Task: estimate the HSE06 on r2SCAN geometries result for a Ga atom (bonded to 5 O at 1.85 to 2.04 Å) (the lower in coupling of 2 such) in amorphous In-Ga-Zn oxide (In:Ga:Zn = 1:2:1) (defect-free, quenched sample 2) (remark: such values missed their lab check; a learned potential made the glass).
Answer: ⁷¹Ga C_Q -5.0 MHz

Task: estimate the r2SCAN with semicore states result for a Ga atom (bonded to 4 O at 1.80 to 1.94 Å) in low-density a-InGaZnO4 model with ρ = 5.24 g·cm⁻³ (quenched, defect-free, sample ID 2) (remark: such values missed their lab check; a learned potential made the glass; the sign means little, as η is near 1).
Answer: ⁷¹Ga C_Q 22.3 MHz

Task: estimate the HSE06 on r2SCAN geometries result for a Ga atom (bonded to 5 O at 1.89 to 2.02 Å) in non-crystalline Ga2O3 (quenched, defect-free, sample ID 1) (remark: such values missed their lab check; a learned potential made the glass).
Answer: ⁷¹Ga C_Q 18.9 MHz

Task: estimate the LAK on r2SCAN geometries result for a Ga atom (bonded to 5 O; 3.88 Å from the defect) at an O vacancy holding two H (charge 0; as two H on metals; the missing O was bonded to 1 In and 2 Ga; nearest metals Ga at 1.9 Å, Ga at 2.0 Å, In at 2.3 Å, In at 3.2 Å and Ga at 3.2 Å) in amorphous ternary oxide containing indium and gallium in a mole ratio of 3 to 1 (remark: such values missed their lab check; a learned potential made the glass).
Answer: ⁷¹Ga C_Q 7.4 MHz

Task: estimate the r2SCAN meta-GGA result for a Ga atom (bonded to 4 O; 3.75 Å from the defect) at an O vacancy (charge 0; the missing O was bonded to 1 Ga and 2 Zn; nearest metals Zn at 1.6 Å, Ga at 1.6 Å, Zn at 2.2 Å, Zn at 2.6 Å and Ga at 3.3 Å) in amorphous phase of In-Ga-Zn-O with 1:3:6 cation stoichiometry (remark: such values missed their lab check; a learned potential made the glass).
Answer: ⁷¹Ga C_Q -9.1 MHz and electric-field-gradient (EFG) asymmetry η 0.62

Task: estimate the HSE06 on r2SCAN geometries result for a Ga atom (bonded to 5 O; 3.77 Å from the defect) at an O vacancy holding one H (charge +1; as H on metal; the missing O was bonded to 3 In and 1 Zn; nearest metals In at 1.9 Å, In at 2.2 Å, In at 2.3 Å, Ga at 3.5 Å and Zn at 3.5 Å) in amorphous phase of In-Ga-Zn-O with 2:1:1 cation stoichiometry (remark: such values missed their lab check; a learned potential made the glass; includes a lasting rearrangement of the glass).
Answer: ⁷¹Ga C_Q 18.9 MHz

Task: estimate the HSE06 on r2SCAN geometries result for a Ga atom (bonded to 4 O; 2.86 Å from the defect) at an O vacancy holding one H (charge -1; as H on metal; the missing O was bonded to 2 In and 1 Ga; nearest metals Ga at 1.7 Å, In at 2.3 Å, In at 2.4 Å, Ga at 3.1 Å and In at 3.2 Å) in amorphous ternary oxide containing indium and gallium in a mole ratio of 1 to 1 (remark: such values missed their lab check; a learned potential made the glass; metals trap two of the electrons, and in HSE06 such forms are almost never as stable as charge +1).
Answer: ⁷¹Ga C_Q 21.4 MHz

Q: What does r2SCAN meta-GGA give for a Ga atom (bonded to 4 O at 1.81 to 1.87 Å) in amorphous phase of In-Ga-Zn-O with 1:1:2 cation stoichiometry (quenched, defect-free, sample ID 4) (remark: such values missed their lab check; a learned potential made the glass)?
A: The ⁷¹Ga C_Q is -9.5 MHz and the electric-field-gradient (EFG) asymmetry η is 0.30.

Task: estimate the r2SCAN meta-GGA result for a Ga atom (bonded to 4 O; 2.43 Å from the defect) at interstitial H (charge +1; as a hydroxyl; nearest metals Zn at 2.4 Å, Ga at 2.4 Å, In at 2.7 Å, Zn at 3.1 Å and In at 3.1 Å) in amorphous In-Ga-Zn oxide (In:Ga:Zn = 1:3:2) (remark: such values missed their lab check; a learned potential made the glass).
Answer: ⁷¹Ga C_Q -15.5 MHz and electric-field-gradient (EFG) asymmetry η 0.40

Q: What does LAK on r2SCAN geometries give for a Ga atom (bonded to 5 O at 1.84 to 2.24 Å) in amorphous phase of In-Ga-Zn-O with 2:2:1 cation stoichiometry (quenched, defect-free, sample ID 1) (remark: such values missed their lab check; a learned potential made the glass)?
A: The ⁷¹Ga C_Q is -18.3 MHz.

Q: What does HSE06 on r2SCAN geometries give for a Ga atom (bonded to 4 O; 3.13 Å from the defect) at an O vacancy holding one H (charge +1; as H on metal; the missing O was bonded to 1 In and 2 Ga; nearest metals Zn at 2.0 Å, In at 2.3 Å, Ga at 2.7 Å, Ga at 3.1 Å and Ga at 3.4 Å) in amorphous In-Ga-Zn oxide (In:Ga:Zn = 1:4:1) (remark: such values missed their lab check; a learned potential made the glass; includes a lasting rearrangement of the glass)?
A: The ⁷¹Ga C_Q is 14.0 MHz.

Task: estimate the HSE06 on r2SCAN geometries result for a Ga atom (bonded to 4 O at 1.84 to 1.86 Å) in amorphous In-Ga-Zn oxide (In:Ga:Zn = 2:1:3) (defect-free, quenched sample 2) (remark: such values missed their lab check; a learned potential made the glass).
Answer: ⁷¹Ga C_Q -8.6 MHz

Task: estimate the r2SCAN meta-GGA result for a Ga atom (bonded to 4 O; 3.88 Å from the defect) at an O vacancy (charge +2; the missing O was bonded to 2 Ga and 1 Zn; nearest metals Zn at 2.7 Å, Ga at 2.7 Å, Ga at 3.1 Å, Zn at 3.7 Å and Ga at 3.8 Å) in amorphous ternary oxide containing gallium and zinc in a mole ratio of 1 to 1 (remark: such values missed their lab check; a learned potential made the glass; the sign means little, as η is near 1).
Answer: ⁷¹Ga C_Q -21.7 MHz and electric-field-gradient (EFG) asymmetry η 0.90

Q: What does r2SCAN meta-GGA give for a Ga atom (bonded to 4 O at 1.83 to 1.86 Å) in amorphous phase of In-Ga-Zn-O with 2:1:2 cation stoichiometry (quenched, defect-free, sample ID 2) (remark: such values missed their lab check; a learned potential made the glass; the sign means little, as η is near 1)?
A: The ⁷¹Ga C_Q is 10.0 MHz and the electric-field-gradient (EFG) asymmetry η is 0.96.

Q: What does LAK on r2SCAN geometries give for a Ga atom (bonded to 4 O; 3.78 Å from the defect) at an O vacancy holding one H (charge +1; as H on metal; the missing O was bonded to 4 Zn; nearest metals Zn at 1.8 Å, Zn at 1.9 Å, Zn at 1.9 Å, Zn at 2.7 Å and Ga at 3.8 Å) in amorphous ternary oxide containing gallium and zinc in a mole ratio of 1 to 5 (remark: such values missed their lab check; a learned potential made the glass)?
A: The ⁷¹Ga C_Q is 29.7 MHz.

Q: What does HSE06 on r2SCAN geometries give for a Ga atom (bonded to 5 O at 1.85 to 2.30 Å) in amorphous phase of In-Ga-Zn-O with 4:1:1 cation stoichiometry (quenched, defect-free, sample ID 1) (remark: such values missed their lab check; a learned potential made the glass; the sign means little, as η is near 1)?
A: The ⁷¹Ga C_Q is -18.5 MHz.

Task: estimate the LAK on r2SCAN geometries result for a Ga atom (bonded to 5 O; 3.83 Å from the defect) at an O vacancy holding one H (charge -1; as H on metal; the missing O was bonded to 4 In; nearest metals In at 2.0 Å, In at 2.1 Å, In at 2.2 Å, In at 2.8 Å and Ga at 3.3 Å) in amorphous ternary oxide containing indium and gallium in a mole ratio of 1 to 2 (remark: such values missed their lab check; a learned potential made the glass; metals trap two of the electrons, and in HSE06 such forms are almost never as stable as charge +1; the sign means little, as η is near 1).
Answer: ⁷¹Ga C_Q -8.8 MHz

Task: estimate the r2SCAN with semicore states result for a Ga atom (bonded to 4 O at 1.85 to 1.90 Å) in amorphous phase of In-Ga-Zn-O with 3:1:2 cation stoichiometry (quenched, defect-free, sample ID 6) (remark: such values missed their lab check; a learned potential made the glass).
Answer: ⁷¹Ga C_Q 16.2 MHz

Q: What does LAK on r2SCAN geometries give for a Ga atom (bonded to 5 O; 3.78 Å from the defect) at an O vacancy (charge 0; the missing O was bonded to 2 In and 1 Ga; nearest metals Ga at 1.6 Å, In at 1.8 Å, In at 1.9 Å, In at 3.1 Å and Ga at 3.3 Å) in amorphous In-Ga-Zn oxide (In:Ga:Zn = 4:2:3) (remark: such values missed their lab check; a learned potential made the glass)?
A: The ⁷¹Ga C_Q is -21.2 MHz.

Task: estimate the HSE06 on r2SCAN geometries result for a Ga atom (bonded to 5 O at 1.89 to 2.03 Å) in amorphous phase of In-Ga-Zn-O with 2:3:1 cation stoichiometry (quenched, defect-free, sample ID 2) (remark: such values missed their lab check; a learned potential made the glass; the sign means little, as η is near 1).
Answer: ⁷¹Ga C_Q 13.6 MHz

Task: estimate the HSE06 on r2SCAN geometries result for a Ga atom (bonded to 5 O at 1.87 to 2.11 Å) in amorphous ternary oxide containing gallium and zinc in a mole ratio of 5 to 1 (quenched, defect-free, sample ID 2) (remark: such values missed their lab check; a learned potential made the glass).
Answer: ⁷¹Ga C_Q 11.8 MHz